Relaxed structures from a DFT study of the reaction Al(CH3)2Cl* → Al(CH3)2* + Cl* on Al-terminated RuAl(100) precovered with 22.3 Ru per nm²

They can include metastable forms and reference structures, such as a clean host or a free molecule. Learned potentials proposed many of the starting structures, and made any amorphous part.

A slab (Al48Ru60, net moment 4.6 μB), relaxed in rev-vdW-DF2 with the first 48 atoms held:
108
Lattice="10.7907 0 0 -4.1503 9.9606 0 0 0 27.5" pbc="T T F"
Al 0 0 6
Al 4.15 0.83 6
Al 8.3 1.66 6
Al 1.66 2.49 6
Al 5.81 3.32 6
Al -0.83 4.15 6
Al 3.32 4.98 6
Al 7.471 5.81 6
Al 0.83 6.64 6
Al 4.98 7.471 6
Al -1.66 8.3 6
Al 2.49 9.131 6
Ru 2.075 0.415 7.496
Ru 6.225 1.245 7.496
Ru -0.415 2.075 7.496
Ru 3.735 2.905 7.496
Ru 7.886 3.735 7.496
Ru 1.245 4.565 7.496
Ru 5.395 5.395 7.496
Ru -1.245 6.225 7.496
Ru 2.905 7.056 7.496
Ru 7.055 7.886 7.496
Ru 0.415 8.716 7.496
Ru 4.565 9.546 7.496
Al 0 0 8.993
Al 4.15 0.83 8.993
Al 8.3 1.66 8.993
Al 1.66 2.49 8.993
Al 5.81 3.32 8.993
Al -0.83 4.15 8.993
Al 3.32 4.98 8.993
Al 7.471 5.81 8.993
Al 0.83 6.64 8.993
Al 4.98 7.471 8.993
Al -1.66 8.3 8.993
Al 2.49 9.131 8.993
Ru 2.075 0.415 10.489
Ru 6.225 1.245 10.489
Ru -0.415 2.075 10.489
Ru 3.735 2.905 10.489
Ru 7.886 3.735 10.489
Ru 1.245 4.565 10.489
Ru 5.395 5.395 10.489
Ru -1.245 6.225 10.489
Ru 2.905 7.056 10.489
Ru 7.055 7.886 10.489
Ru 0.415 8.716 10.489
Ru 4.565 9.546 10.489
Al 10.752 0.025 11.973
Al 4.163 0.817 11.967
Al 8.3 1.66 11.995
Al 1.647 2.504 11.966
Al 5.849 3.295 11.974
Al -0.827 4.155 11.984
Al 3.325 4.977 11.953
Al 7.488 5.803 11.966
Al 0.831 6.64 11.962
Al 4.962 7.477 11.966
Al -1.665 8.304 11.952
Al 2.487 9.126 11.984
Ru 2.035 0.43 13.442
Ru 3.775 2.89 13.444
Ru 5.424 5.365 13.443
Ru 7.027 7.917 13.442
Ru 6.244 1.217 13.54
Ru -0.434 2.102 13.539
Ru 7.918 3.729 13.539
Ru 1.266 4.586 13.488
Ru -1.232 6.252 13.487
Ru 2.894 7.028 13.488
Ru 0.395 8.694 13.487
Ru 4.532 9.553 13.539
Al 4.106 0.809 14.818
Al 1.702 2.509 14.82
Al 3.409 4.922 14.836
Al 7.473 5.858 14.818
Al 4.979 7.425 14.819
Al -1.748 8.359 14.833
Al 10.739 0.034 14.926
Al 5.86 3.288 14.926
Al -0.758 4.257 14.923
Al 0.831 6.64 14.95
Al 2.419 9.022 14.924
Al 8.3 1.66 15.008
Ru 2.055 0.534 16.497
Ru 3.752 2.779 16.496
Ru 5.518 5.429 16.497
Ru 6.939 7.858 16.496
Ru 6.02 0.978 16.594
Ru -0.214 2.343 16.598
Ru 8.055 4.027 16.595
Ru 1.569 4.454 16.575
Ru -1.471 6.482 16.572
Ru 3.133 6.799 16.575
Ru 0.091 8.826 16.573
Ru 4.397 9.257 16.596
Ru 8.298 1.661 17.53
Ru 0.83 6.641 17.557
Ru 10.623 0.111 17.69
Ru 5.977 3.209 17.681
Ru -0.613 4.478 17.886
Ru 2.273 8.806 17.883
Ru 3.95 0.809 18.141
Ru 1.859 2.506 18.139
Ru 3.623 4.778 18.101
Ru 7.413 6.004 18.141
Ru 5.043 7.281 18.139
Ru -1.959 8.498 18.105
